Calculated properties

PET-OMat-S+D3(BJ) (machine-learned potential) run on GeAsSe (Pnna) finished: E_form = -0.12 eV atom⁻¹